First-principles data

| formula | case | functional | remark | q(EF = E_VBM), a-InGaZnO₄ [e] | stable charge state at the CBM of amorphous InGaZnO₄ [e] |
|---|---|---|---|---|---|
| defect complex of an oxygen vacancy and an added hydrogen atom near the a-SiO₂/a-InGaZnO₄ heterointerface (model 2) | 1.3 Å from interface 2 on the amorphous InGaZnO₄ side | TASK | one site in one model; shallow levels aren't counted; the passivant doesn't stay bonded at the defect; its depth differs with its charge | 3 | 1 |
| O vacancy with 2 added H atoms near the amorphous Al₂O₃/amorphous InGaZnO₄ interface | 2.5 Å from interface 2 on the amorphous InGaZnO₄ side | DFT (r2SCAN) | one site in one model; shallow levels aren't counted; the passivant doesn't stay bonded at the defect; includes a wider rearrangement of the stack | 4 | 2 |